* NbRuAu intermetallic (space group Cmcm, #63), (1 0 0)-oriented surface, 7.6 Å film: r2SCAN electron work function 4.16 eV
* SnZn₃S₄ (tin zinc sulfide) (space group P-43m, #215): LDA (remark: doubtful: the gap is so narrow that the bands may be inverted) harmonic average of the effective mass of holes over crystal directions 0.679 m0
* Ca₃PdIn₃Sn₂ intermetallic (space group P-62m, #189), (10-10)-oriented surface, 19.6 Å film: rev-vdW-DF2 (remark: doubtful) near-Fermi-level density of states (DOS, window half-width ≈ 0.2 eV) 0.467 states/eV per atom
* Ga4 P3 Sb1 (space group I-42m, #121): HSE06 theoretical widest DOS gap near the Fermi level EF 1.634 eV, theoretical energy gap between occupied and unoccupied states 1.634 eV
* Ge1 Si9 Sn2 (space group P3m1, #156): HISS near-Fermi-level density of states (DOS, window half-width ≈ 0.4 eV) 0.041 states/eV per atom
* MgCu₃Zn₉ intermetallic (space group P-1, #2), neutral magnesium-on-copper antisite (next to 2 Cu and 8 Zn), 26-atom cell: r2SCAN average outward relaxation of the first-neighbor shell around the defect 0.082 Å, greatest distance moved by any host atom 0.139 Å
* FePd₅ intermetallic, (010) film, about 11 Å thick: WC electron work function 4.92 eV
* Mg₈PdAu₂ intermetallic (space group Immm, #71), (0 0 1)-oriented surface, 12.5 Å film: r2SCAN+SOC theoretical bandgap 0.00 eV
* V3Mn2Fe (space group P4/mmm), (101) surface, 10.8 Å film: r2SCAN (remark: doubtful) E_surf 2.48 J/m2
* LaAg₂Zn intermetallic (space group R-3m, #166), (10-10)-oriented surface, 7.9 Å film: PET-OMat-S (machine-learned potential) (remark: doubtful: the cells may differ in a second way, such as a distortion that only some of them made, so their differences needn't come from the stated change) E_surf 0.65 J/m2
* LaMn₄Al₈ intermetallic (space group I4/mmm, #139), neutral interstitial lanthanum, 26-atom cell: PBEsol (remark: not the ground state) near-Fermi-level density of states (DOS, window half-width ≈ 0.4 eV) 0.729 states/eV per atom, spin polarisation near the Fermi level -11.47 %, total spin magnetic moment of the cell 14.39 μB, largest atomic spin magnetic moment 2.066 μB
* (1 1 0)-oriented L21 ThAu₂In surface, 5.0 Å film: HSE06 (remark: doubtful) near-Fermi-level density of states (DOS, window half-width ≈ 0.2 eV) 0.507 states/eV per atom